We ran PBEsol on HSE06 geometries on the Si_Hf-Sn_Hf associate in monoclinic hafnia (P21/c, no. 14) (charge +1, spin 1/2, about C1 symmetry, nucleus: Hf with 7 O at 2.02 to 2.31 Å, 2.14 Å from the atom with the most spin) (remark: the isotropic part lacks core polarization) and found that its isotropic ¹⁷⁷Hf hyperfine coupling a is -12.3 MHz and its axial ¹⁷⁷Hf hyperfine coupling b (A∥ = a + 2b) is -0.16 MHz.